formula & space group & case & theory & net magnetization [μ_B/atom] \\
\hline
TiMnTe4 & P-3m1 & +1.5% biaxial strain in the (0001) plane & hybrid DFT (HSE06) & 0.5 \\